{"compound": "non-crystalline In–Ga–Zn oxide with [In]:[Ga]:[Zn] = 3:1:1", "system": "hydroxyl's H at an O vacancy holding two H (charge +2)", "method": "HSE06 on r2SCAN geometries", "remark": "such values missed their lab check, which had only other elements; a learned potential made the glass", "²H quadrupole coupling e²qQ/h (C_Q), average magnitude over 4 sites [MHz]": 0.239, "²H C_Q magnitude (min. of 4 sites) [MHz]": 0.205, "maximum magnitude of the ²H quadrupolar coupling constant C_Q over 4 sites [MHz]": 0.278, "²H C_Q magnitude std. dev. (1σ, 4 sites) [MHz]": 0.036}
{"compound": "gas-phase reaction SbH2(OiPr) → SbH + iPrOH", "method": "CCSD(T)//PBE0-D3(BJ)", "remark": "not checked against measurements", "reaction enthalpy change, ΔH_rxn (298 K) [kJ mol⁻¹]": 91.5}
{"compound": "bare C54-TiSi2(001)", "system": "C atom (bonded to H, 2 C and Hf; one of 2 alike) of intact adsorbed HfCp(NMe2)3, coverage 0.64 per nm²", "method": "RPBE ΔSCF on r2SCAN+rVV10 geometries", "remark": "not checked against measurements; the thin slab distorts; the surface is metastable, as it has a lower form; partly dissociated, with a bond stretched by over 18%", "core-level C 1s binding-energy shift (relative to C bonded to H, 2 C and Hf in gaseous HfCp(NMe2)3, after adding the adsorbate-free surface's work function) [eV]": -1.84}
{"compound": "(2×1)-reconstructed Si(100) surface with each dimer atom capped by a single H", "system": "band of the symmetric Si-Cl stretch of Cl bonded to Si (mixed with the motion of the slab's own bonds; Si-Si stretch of Si bonded to three Cl and Si; one mode per cell) at the reacting site after the step Si-H* + SiCl4 → Si-SiCl3* + HCl, 1.2 nm² cell", "method": "DFT (PBEsol)", "remark": "not checked against measurements; the product may have lower forms; less sure, as it couples to atoms that were held", "infrared intensity per cell for polarization perpendicular to the surface [km/mol]": 7.5}
{"compound": "the gas-phase ion-pair formation e⁻ + AlF(NH2) → AlF⁺ + NH2⁻ + e⁻", "method": "CCSD(T)//ωB97X-D3(BJ)", "remark": "not checked against measurements", "thermochemical onset at 0 K [eV]": 11.27}
{"compound": "aluminum-doped TiO2 anatase (4 Al in place of titanium and 2 vacant oxygen sites in 16 formula units)", "system": "lowest arrangement found, stress-free, space group P-1", "method": "r2SCAN+rVV10", "remark": "not checked against measurements; a lower form of the anatase cell exists", "mean distance between titanium and its coordinating neighbours [Å]": 1.917, "shortest Ti–X bond (X = any bonded atom) [Å]": 1.780, "ECoN(Ti)": 5.3, "maximum deviation of titanium from its ideal crystallographic position [Å]": 0.41, "mean distance between aluminum and its coordinating neighbours [Å]": 1.837, "shortest Al–X bond (X = any bonded atom) [Å]": 1.802}
{"compound": "gas-phase reaction GeH3(OtBu) → GeH2(OtBu) + H", "method": "a collision-limit estimate on PBE0-D3(BJ)", "remark": "not checked against measurements", "maximum possible log10 k∞ at 200 °C, k∞ in s⁻¹": -19.6, "maximum possible log10 k∞ at 300 °C, k∞ in s⁻¹": -13.3, "maximum possible log10 k∞ at 400 °C, k∞ in s⁻¹": -8.8}
{"compound": "gaseous MoCp2Cl2", "system": "name: dichlorobis(cyclopentadienyl)molybdenum", "method": "binary-encounter-Bethe (BEB) theory on Hartree-Fock orbitals with an ωB97M-V threshold", "remark": "not checked against measurements; Hartree-Fock's electronic state may differ from DFT's", "peak total electron-impact ionisation cross-section [Å²]": 32.9, "electron energy at the ionization cross section maximum [eV]": 72}